Within scalar-relativistic MP2, the isolated neutral F–Ir diatomic system (CM-frame energies, classical scattering off the repulsive wall of the lowest electronic state found) (remark: not checked against measurements) is found to have a momentum-transfer cross section (at 100 eV) of 2.99 Å², a momentum-transfer cross section (at 300 eV) of 1.87 Å², a momentum-transfer cross section (at 1000 eV) of 0.999 Å² and a momentum-transfer cross section (at 3000 eV) of 0.496 Å².
the isolated neutral B–Ti diatomic system (CM-frame energies, classical scattering off the repulsive wall of the lowest electronic state found) was studied in scalar-relativistic CCSD(T) (remark: not checked against measurements; less sure, as one determinant describes the pair poorly), where its momentum-transfer cross section (at 100 eV) equals 1.85 Å², its momentum-transfer cross section (at 300 eV) equals 1.02 Å², its momentum-transfer cross section (at 1000 eV) equals 0.419 Å² and its momentum-transfer cross section (at 3000 eV) equals 0.163 Å².
Within scalar-relativistic r²SCAN, the isolated neutral V–Pt diatomic system (CM-frame energies, classical scattering off the repulsive wall of the lowest electronic state found) (remark: not checked against measurements) is found to have a momentum-transfer cross section (at 100 eV) of 4.11 Å², a momentum-transfer cross section (at 300 eV) of 2.70 Å², a momentum-transfer cross section (at 1000 eV) of 1.56 Å² and a momentum-transfer cross section (at 3000 eV) of 0.848 Å².
the isolated neutral K–Ba diatomic system (CM-frame energies, classical scattering off the repulsive wall of the lowest electronic state found) was studied in scalar-relativistic PBE0 (remark: not checked against measurements), where its momentum-transfer cross section (at 100 eV) equals 5.20 Å², its momentum-transfer cross section (at 300 eV) equals 3.00 Å², its momentum-transfer cross section (at 1000 eV) equals 1.47 Å² and its momentum-transfer cross section (at 3000 eV) equals 0.722 Å².
the isolated neutral Se–Sr diatomic system (CM-frame energies, classical scattering off the repulsive wall of the lowest electronic state found) was studied in scalar-relativistic LDA (remark: not checked against measurements), where its momentum-transfer cross section (at 100 eV) equals 4.68 Å², its momentum-transfer cross section (at 300 eV) equals 2.82 Å², its momentum-transfer cross section (at 1000 eV) equals 1.48 Å² and its momentum-transfer cross section (at 3000 eV) equals 0.782 Å².
Within scalar-relativistic ωB97M-V, the isolated neutral Rh–Ag diatomic system (CM-frame energies, classical scattering off the repulsive wall of the lowest electronic state found) (remark: not checked against measurements) is found to have a momentum-transfer cross section (at 100 eV) of 4.98 Å², a momentum-transfer cross section (at 300 eV) of 3.19 Å², a momentum-transfer cross section (at 1000 eV) of 1.84 Å² and a momentum-transfer cross section (at 3000 eV) of 1.02 Å².
the isolated neutral Ni–Au diatomic system (CM-frame energies, classical scattering off the repulsive wall of the lowest electronic state found) was studied in scalar-relativistic LDA (remark: not checked against measurements), where its momentum-transfer cross section (at 100 eV) equals 4.37 Å², its momentum-transfer cross section (at 300 eV) equals 2.83 Å², its momentum-transfer cross section (at 1000 eV) equals 1.62 Å² and its momentum-transfer cross section (at 3000 eV) equals 0.916 Å².
the isolated neutral Ti–Ba diatomic system (CM-frame energies, classical scattering off the repulsive wall of the lowest electronic state found) was studied in scalar-relativistic LDA (remark: not checked against measurements), where its momentum-transfer cross section (at 100 eV) equals 4.64 Å², its momentum-transfer cross section (at 300 eV) equals 2.85 Å², its momentum-transfer cross section (at 1000 eV) equals 1.47 Å² and its momentum-transfer cross section (at 3000 eV) equals 0.762 Å².
an isolated pair of neutral F and Br atoms (lowest electronic state found, classical scattering by the repulsive part of the potential, by centre-of-mass energy) was studied in scalar-relativistic r²SCAN (remark: not checked against measurements), where its momentum-transfer cross section (at 100 eV) equals 2.61 Å², its momentum-transfer cross section (at 300 eV) equals 1.61 Å², its momentum-transfer cross section (at 1000 eV) equals 0.774 Å² and its momentum-transfer cross section (at 3000 eV) equals 0.347 Å².
an isolated system of two neutral antimony atoms (CM-frame energies, classical scattering off the repulsive wall of the lowest electronic state found) was studied in scalar-relativistic PBE0 (remark: not checked against measurements), where its momentum-transfer cross section (at 100 eV) equals 5.66 Å², its momentum-transfer cross section (at 300 eV) equals 3.68 Å², its momentum-transfer cross section (at 1000 eV) equals 2.10 Å² and its momentum-transfer cross section (at 3000 eV) equals 1.13 Å².
the isolated neutral Rh–In diatomic system (CM-frame energies, classical scattering off the repulsive wall of the lowest electronic state found) was studied in scalar-relativistic r²SCAN (remark: not checked against measurements), where its momentum-transfer cross section (at 100 eV) equals 5.22 Å², its momentum-transfer cross section (at 300 eV) equals 3.37 Å², its momentum-transfer cross section (at 1000 eV) equals 1.88 Å² and its momentum-transfer cross section (at 3000 eV) equals 1.04 Å².
the isolated neutral As–Pt diatomic system (CM-frame energies, classical scattering off the repulsive wall of the lowest electronic state found) was studied in scalar-relativistic PBE0 (remark: not checked against measurements), where its momentum-transfer cross section (at 100 eV) equals 4.70 Å², its momentum-transfer cross section (at 300 eV) equals 3.12 Å², its momentum-transfer cross section (at 1000 eV) equals 1.77 Å² and its momentum-transfer cross section (at 3000 eV) equals 0.984 Å².
Within scalar-relativistic MP2, the isolated neutral Rb–Zr diatomic system (CM-frame energies, classical scattering off the repulsive wall of the lowest electronic state found) (remark: not checked against measurements) is found to have a momentum-transfer cross section (at 100 eV) of 5.10 Å², a momentum-transfer cross section (at 300 eV) of 3.10 Å², a momentum-transfer cross section (at 1000 eV) of 1.61 Å² and a momentum-transfer cross section (at 3000 eV) of 0.839 Å².
Within scalar-relativistic MP2, an isolated pair of neutral Cr and Ru atoms (lowest electronic state found, classical scattering by the repulsive part of the potential, by centre-of-mass energy) (remark: not checked against measurements; less sure, as one determinant describes the pair poorly; far from CCSD(T), as second order isn't enough) is found to have a momentum-transfer cross section (at 100 eV) of 3.53 Å², a momentum-transfer cross section (at 300 eV) of 2.34 Å², a momentum-transfer cross section (at 1000 eV) of 1.35 Å² and a momentum-transfer cross section (at 3000 eV) of 0.709 Å².
an isolated pair of neutral Sc and Hf atoms (lowest electronic state found, classical scattering by the repulsive part of the potential, by centre-of-mass energy) was studied in scalar-relativistic r²SCAN (remark: not checked against measurements), where its momentum-transfer cross section (at 100 eV) equals 4.12 Å², its momentum-transfer cross section (at 300 eV) equals 2.59 Å², its momentum-transfer cross section (at 1000 eV) equals 1.44 Å² and its momentum-transfer cross section (at 3000 eV) equals 0.762 Å².
an isolated pair of neutral Tc and I atoms (lowest electronic state found, classical scattering by the repulsive part of the potential, by centre-of-mass energy) was studied in scalar-relativistic Hartree-Fock (remark: not checked against measurements), where its momentum-transfer cross section (at 100 eV) equals 5.73 Å², its momentum-transfer cross section (at 300 eV) equals 3.61 Å², its momentum-transfer cross section (at 1000 eV) equals 1.96 Å² and its momentum-transfer cross section (at 3000 eV) equals 1.06 Å².